{"formula": "monoclinic C6H11N3", "sg": "C2/c", "xc": "r2SCAN+rVV10 shifted to the HSE06 gap", "refractive index at 589 nm (nearly perpendicular to the ab plane)": 1.61, "refractive index at 589 nm (at 4° from a)": 1.68, "refractive index at 589 nm (along b)": 1.71}
{"formula": "KHCl2", "sg": "I4/mcm", "xc": "r2SCAN+rVV10 shifted to the HSE06 gap", "refractive index at 589 nm (across c)": 1.70, "refractive index at 589 nm (along c)": 1.57}